DFT results

1. gaseous Ga(CF3)2, name: bis(trifluoromethyl)gallium: ωB97M-V//ωB97X-D3(BJ) r.m.s. radius of the orbital that loses an electron on vertical ionisation 1.8 Å
2. gaseous GaMe(SiMe3), name: methyl(trimethylsilyl)gallium: ωB97M-V//ωB97X-D3(BJ) r.m.s. radius of the orbital that loses an electron on vertical ionisation 2.0 Å
3. gaseous Sb(CF3)Cl2, name: dichloro(trifluoromethyl)antimony: ωB97M-V//ωB97X-D3(BJ) r.m.s. radius of the orbital that loses an electron on vertical ionisation 2.1 Å
4. gaseous GaCl(AsH3), name: (arsine)chlorogallium: ωB97M-V//ωB97X-D3(BJ) r.m.s. radius of the orbital that loses an electron on vertical ionisation 2.2 Å
5. gaseous Sn(SiCl3)Cl3, name: trichloro(trichlorosilyl)tin: ωB97M-V//ωB97X-D3(BJ) r.m.s. radius of the orbital that loses an electron on vertical ionisation 2.6 Å